Calculated properties

r2SCAN+rVV10 predicts that polar orthorhombic (Pca21) ZrO2 with Na on 6.25% of the cation sites and compensating vacancies on 4.69% of the O sites (stress-free, one quasi-random Zr30Na2O61 cell, single domain, axis 1 the long one and 3 along the polarization as counted from fluorite) (remark: not checked against measurements) has a piezoelectric coefficient d33 of -0.9 pm/V, a piezoelectric coefficient d31 of 0.0 pm/V, a piezoelectric coefficient d32 of -4.0 pm/V, a piezoelectric coefficient d15 of 0.8 pm/V, a piezoelectric coefficient d24 of 8.8 pm/V and a film piezoelectric modulus d33,f under substrate clamping, along c of -2.28 pm/V.

r2SCAN+rVV10//rev-vdW-DF2 predicts that MoH2Cp2 adsorbed on Mo(110) precovered with 11.4 O per nm² (in-plane cell area 1.75 nm²) (remark: the same calculation in rev-vdW-DF2 missed its lab check on clean surfaces; an adsorbate's ring lies on the surface, and has nearly left its metal; the layer has a lower arrangement that the search missed) has a surface binding energy of the adsorbate, E_b (negative if bound) of -2.68 eV.

r2SCAN molecular dynamics gives a lattice O atom given an initial recoil energy in N₂OSi₂ (sinoite structure, axes c < b < a, PKA bonded to 2 Si, 200-atom supercell, 0 K, recoil about 3° off [010] and 74° from the nearest bond direction, impact parameter 1.6 Å to the Si atom 0.4 Å ahead) a maximum PKA displacement at a recoil energy of 11.9 eV of 2.03 angstrom, a maximum PKA displacement at a recoil energy of 14.3 eV of 2.39 angstrom, a maximum PKA displacement at a recoil energy of 17.2 eV of 3.37 angstrom, a maximum PKA displacement at a recoil energy of 18.8 eV of 5.66 angstrom and a maximum PKA displacement at a recoil energy of 20.6 eV of 6.08 angstrom.

optB88-vdW//rev-vdW-DF2 predicts that the reaction Ni(CH3NC(CH3)NCH2)(Me-amd)* → Ni(Me-amd)* + CH3NC(CH3)NCH2* on Al-terminated NiAl(100) (Me-amd: N,N'-dimethylacetamidinate) (remark: the same calculation in rev-vdW-DF2 missed its lab check; an earlier saddle may be higher) has an activation energy from the adsorbed reactant of 0.95 eV.

optB88-vdW//rev-vdW-DF2 gives the reaction Al(CH3)2(Cp)* → Al(CH3)(Cp)* + CH₃* on Al/Ru-terminated RuAl(110) (remark: the same calculation in rev-vdW-DF2 missed its lab check; no saddle was found on the path) a peak energy of the proposed reaction pathway with respect to the gaseous reactant of -2.81 eV.

rev-vdW-DF2 with HSE06 band edges gives Ti at an interstitial site (Tiᵢ) in cubic AlAs₈Ga₇ [F-43m, No. 216] (ordered structure, atoms exchanged with the bulk elements) (remark: a lower state may be missing; not checked against measurements) an E_form (E_F at midgap) of 1.68 eV and a most stable charge state with the Fermi level at midgap of 1 e.

B3LYP-D4/C-PCM gives the INT2 structure on the aqueous-phase pathway for Ge–Si scission of Ge(OH)F₂-SiH₃ (a molecular model of SiGe) by the HF₂⁻ anion (3 further explicit waters, etchant at 1 mol/L, associative path; at this point: adduct) a Ge-Si bond distance (bond to the leaving group) of 2.405 angstrom.

HSE06 on r2SCAN geometries gives a single W atom inserted into an organosilicate glass network (SiCOH) with a 2:3 ratio of methyl groups to Si atoms (total charge +1, E_F halfway between the band edges, sample mean over cells with the metal at each cell's lowest-energy site) (remark: not checked against measurements; the glass is a bond-switching model) a dissolution energy with respect to a free W atom of -2.20 eV.

ωB97M-V/SMD//B3LYP-D4 predicts that cleavage of the Si–O bond of Si(CH₃)₂(OH)–OSi(OH)₃, a molecular model of a low-κ organosilicate dielectric, by HF together with HCl in water (associative route in 1 M pre-associated etchant with 3 extra explicit solvent waters) (remark: this method missed its lab check) has a Gibbs free energy barrier at 25 °C (largest rise from the reactants or any preceding minimum) of 53.5 kJ/mol and a log10(k_Eyring/s⁻¹) per bond at 25 °C with 1 mol/L pre-associated etchant of 3.4.

r2SCAN ΔSCF gives a Ga atom (with a share of the trapped electrons; neighbours O at 1.87, 1.90 and 1.91 Å; nearest metal Ga at 2.65 Å; 1.56 Å from the defect) at an O vacancy (charge 0; the missing O was bonded to 3 Ga; nearest metals Ga at 1.5 Å, Ga at 1.6 Å, Ga at 2.2 Å, Ga at 3.1 Å and Zn at 3.5 Å) in amorphous Ga-Zn-O with Ga:Zn = 5:1 (remark: not checked against measurements; a learned potential made the glass) a core-electron binding energy shift ΔCEBE of Ga 2p from the Ga mean in the defect-free film of -1.03 eV.

HISS predicts that F_O in a-InGaZnO₄ (at an O position whose bonds measured 1.84 and 1.88 Å to Ga and 2.03 Å to Zn before the defect was introduced) (remark: a learned potential made the glass; not checked against measurements; one site in one model; one of its charges may have a lower form; includes a lasting rearrangement of the glass) has an E_c − ε(1+/1-) of -1.08 eV.

B3LYP-D4/C-PCM predicts that the aqueous cleavage of the Si-O bond of Si-OH at a corner of the cage Si4O6, whose other corners bear H (a cluster model of SiO2) by acid hydrolysis with H3O⁺ (3 further explicit waters, etchant at 1 mol/L, associative path) (remark: this method missed its lab check; probably too high, as the hydronium must stay beside the bond) has a free energy rise between the two structures that determine the ωB97M-V barrier (25 °C) of 69.7 kJ/mol.

optB86b-vdW on r2SCAN geometries predicts that Ca migration by the vacancy mechanism in NbC [Fm-3m] (on Nb's site, paired with a vacancy of Nb) (remark: not checked against measurements; activation energies built on it missed their lab check) has a 3D migration barrier of 5.11 eV and a peak energy of the highest impurity–vacancy exchange step, measured from the most strongly bound impurity–vacancy pair of 3.81 eV.

HSE06 gives In_P near the Al₂O₃/In-terminated InP(001) interface (7.8 Å into the InP from interface 2, the lower cation-terminated (001) face of InP against Al2O3, at a site bonded to 4 In) (remark: one site in one model) a net magnetic moment (spin only) in charge state +2 of 2 μB, a nearest-neighbor distance of the In atom, to In, charge state +2 of 2.878 angstrom, an intrinsic atomic orbital charge, In atom, q = +2 of 0.13 e and a largest Hirshfeld-projected spin on any one atom, an In atom, charge state +2 of 0.60 μB.

r2SCAN ΔSCF on r2SCAN+rVV10 geometries predicts that a surface O atom (bonded to 3 Hf, and to W of the adsorbate; 0.8 Å below the adsorbate-free surface's top heavy atom) beside the adsorbed product of the step WF6 → WF5* + F* on clean monoclinic HfO₂(-111) slab (coverage 0.76 × 10¹⁴ cm⁻²) (remark: its lab check passed, but had no case like this; the product may have lower forms) has an O 1s core-level binding energy (CLBE, from the surface's pre-adsorption vacuum level, aligned to one measured peak) of 536.58 eV, an O 1s binding energy shift relative to the substrate peak of 1.09 eV, an initial-state contribution to the O 1s core-level shift relative to the substrate peak of 0.97 eV and a screening component of the substrate-referenced oxygen 1s binding-energy shift of 0.12 eV.

binary-encounter-Bethe (BEB) theory on G0W0 levels//ωB97X-D3(BJ) predicts that gaseous MoF3Cl3 (name: trichlorotrifluoromolybdenum) (remark: not checked against measurements) has a total electron impact ionisation cross-section at 12 eV of 0.0231 Å², a total electron impact ionisation cross-section at 15 eV of 1.37 Å², a total electron impact ionisation cross-section at 20 eV of 4.96 Å², a total electron impact ionisation cross-section at 30 eV of 10.5 Å², a total electron impact ionisation cross-section at 50 eV of 15.6 Å² and a total electron impact ionisation cross-section at 70 eV of 17.1 Å².

PW6B95-D3(BJ) on a saddle from the learned potential OrbMol-v2 gives the gas-phase conversion of Ir(NH₂)F₅ to Ir(NH₂)₂F₄ via protonolysis by NH₃ with release of HF (remark: not checked against measurements; DFT didn't confirm this saddle; strong spin-orbit coupling is left out) a transition-state electronic energy relative to the separated reactants (quartet path, step 1 of 2) of 81.4 kJ/mol and a transition-state electronic energy relative to the separated reactants (quartet path, step 2 of 2) of -6.7 kJ/mol.

HSE06 predicts that an O vacancy near the SiO₂/strained-Si₀.₇₅Ge₀.₂₅(110) interface, strain set by Si (at a depth of 4.3 Å in amorphous SiO₂ from interface 1, 2-fold coordinated by Si) (remark: one site in one model) has a net magnetic moment (spin only) in charge state +2 of 0.00 μB and a shortest Si···Si separation across the vacancy, charge state +2 of 4.83 angstrom.

rev-vdW-DF2 gives the band of the Si-C stretch of CH3 bonded to Si (one mode per cell) at the reacting site after the step SiH3CH3(g) → SiH2CH3* + H* (at the two atoms of one dimer (bare Si and bare Si)) on bare Si(001) slab with the (2×1) reconstruction (in-plane cell area of 2.4 nm²) (remark: the product may have lower forms) an average interatomic distance in the bonds that stretch of 1.882 angstrom.

HSE06 on r2SCAN geometries predicts that the recoil ejection of SiF(NH2) from the surface of reconstructed NH₂- and NH-terminated amorphous Si₃N₄ surface with 3.4 HF/nm² added (SiF(NH₂) recoiling as a unit along the outward normal, bound to the surface by 2 Si–N bonds, its Si initially 2.02 Å below the uppermost atom, 1.16 nm² supercell at 0 K) (remark: not checked against measurements; a learned potential made the glass) has a rigid separation energy of neutral SiF(NH₂) from the surface (no atoms relaxed) of 8.52 eV.

r2SCAN ΔSCF gives the nearest metal to an H on metal at an O vacancy holding one H (charge -1; with two electrons trapped on metals) in amorphous 3:1:1 indium-gallium-zinc oxide (remark: not checked against measurements; a learned potential made the glass; most sites may ionize in a larger cell; some sites aren't minima in HSE06; some sites include a lasting rearrangement of the glass; most sites are probably less stable than at charge +1) a Zn 2p binding energy shift scatter (1σ, 14 sites where the selected atom is Zn) of 0.28 eV.

r2SCAN+rVV10 predicts that strontium and tantalum co-doped tetragonal-phase Hf₀.₅Zr₀.₅O₂ (P42/nmc), at 6.25% and 12.5% of cation sites, respectively (no applied stress, one SQS realization with cell contents Hf₁₃Zr₁₃Ta₄Sr₂O₆₄) (remark: the tetragonal cell is distorted, and is tetragonal only on average) has a unit-cell volume per cation site of 33.69 Å3.

HSE06 ΔSCF on r2SCAN+rVV10 geometries predicts that a Cl atom (bonded to In of the surface) of reacted Si2Cl6 (split into Cl5Si2 (on P) and Cl (on In)) on pristine InP (110) facet (coverage 0.68 × 10¹⁴ cm⁻²) (remark: its lab check passed, but had no case like this; other products may be lower) has a Cl 2p3/2 core-level binding energy (CLBE, from the surface's pre-adsorption vacuum level, aligned to one measured peak) of 202.56 eV.

HSE06 ΔSCF on r2SCAN geometries predicts that a B–P defect pair (BC–PC) in 4H-CSi (4H polytype, charge 0, on the C site with 4 Si at 1.89 Å and the C site with 4 Si at 1.88 to 1.90 Å, atom: P with 4 Si at 2.14 to 2.15 Å, part of the defect) (remark: such values missed their lab check, which had only other elements) has a P 2p BE shift referenced to the phosphorus-on-silicon defect with charge +1 of -3.63 eV.

RPBE on rescaled r2SCAN geometries gives a free-standing (100) nanofilm (thickness 1.75 nm) of cubic CoSi [P2₁3, No. 198] (32 atomic layers, both surfaces ending in Co/Si, truncated 0.87 Å above the next Co/Si layer, ordered top-side N adsorbate layer, 5.2 × 10¹⁴ atoms/cm²) (remark: functionals differ widely on its moments) a density of states at the Fermi energy per conductor atom of 0.375 states/(eV atom).

r2SCAN+rVV10 gives a surface C atom (bonded to 3 H, and to O of the adsorbate; 1.0 Å below the adsorbate-free surface's top heavy atom) beside reacted O2 (turned into CH3O2 (with CH3 from the slab, on Si)) on a-SiO₂ with 2.1 OSiMe3/nm² and 2.1 OH/nm² (coverage 0.69 × 10¹⁴ cm⁻²) (remark: one small patch, and a learned potential made the glass; the surface is metastable, as it has a lower form; other products may be lower) a bonded C–H distance of 1.09 angstrom and a C–O bond length to the adsorbate of 1.41 angstrom.

harmonic transition-state theory on optB88-vdW//rev-vdW-DF2 predicts that the reaction CHCCHCCHO* + O* → CHCCHCCO* + OH* on Rh(100) (remark: the same calculation in rev-vdW-DF2 missed its lab check on barriers) has a log10(k_f/s⁻¹) at 200 °C, per site at unit coverages of 0.7, a log10(k_f/s⁻¹) at 300 °C, per site at unit coverages of 2.9, a log10(k_f/s⁻¹) at 400 °C, per site at unit coverages of 4.5 and a log10 of the reverse rate constant in s⁻¹ at 300 °C, per site at unit coverages of 2.0.

r2SCAN+rVV10 with HSE06 band edges + a hydrogenic model with r2SCAN's band mass predicts that a S atom occupying a Sb lattice site (SSb) in tetragonal AlGaSb₂ [P-4m2, No. 115] (chemically ordered alloy, growth conditions giving the lowest formation energy, Δμ(S) = -2.06 eV, Δμ(Sb) = -0.41 eV with respect to elemental S and Sb) (remark: not checked against measurements) has a defect formation energy of the 0 charge state for E_F at the valence band edge of 1.73 eV.

harmonic transition-state theory on RPBE//rev-vdW-DF2 predicts that the reaction TaCl₅* + Al* -> TaCl₄* + AlCl* on aluminum-terminated Al₃Ta(110) precovered with 17.2 Al/nm² (in-plane cell area 1.4 nm²) (remark: an adsorbed state may be short-lived; may be too fast, as any rise to the separated fragments isn't counted) has a log10(k_f/s⁻¹) at 200 °C, per site at unit coverages of 11.8, a log10(k_f/s⁻¹) at 300 °C, per site at unit coverages of 12.1 and a log10(k_f/s⁻¹) at 400 °C, per site at unit coverages of 12.4.

rev-vdW-DF2 gives XeF₂ on an otherwise clean Pd(111) surface (coverage 0.95 per nm², reacted: split into Xe (on Pd) and 2 × F (on Pd), 2 Xe-F bonds opened) (remark: the same calculation in r2SCAN+rVV10 missed its lab check; other products may be lower) a reactive chemisorption energy, gas-phase reference (negative = exothermic) of -3.09 eV.

ωB97M-V//ωB97X-D3(BJ) predicts that the gas-phase protolysis MoI4 + CH3CH(CH3)OH → Mo(CH3CH(CH3)O)I3 + HI has an Eckart transmission coefficient for the highest-energy transition state at 100 °C of 1.5, an Eckart transmission coefficient for the highest-energy transition state at 200 °C of 1.3, an Eckart transmission coefficient for the highest-energy transition state at 300 °C of 1.2 and an Eckart transmission coefficient for the highest-energy transition state at 400 °C of 1.2.

r²SCAN predicts that a Zn atom (bonded to 4 O; 3.87 Å from the defect) at an O vacancy holding one H (charge -1; as H on metal; the missing O was bonded to 3 Ga; nearest metals Ga at 1.2 Å, Ga at 1.8 Å, Ga at 2.8 Å, Ga at 2.9 Å and Zn at 3.5 Å) in amorphous Ga-Zn-O with Ga:Zn = 2:1 (remark: such values missed their lab check; a learned potential made the glass; metals trap two of the electrons) has a ⁶⁷Zn quadrupole coupling constant (C_Q) of -22.8 MHz and an asymmetry parameter of the nuclear quadrupole interaction of 0.45.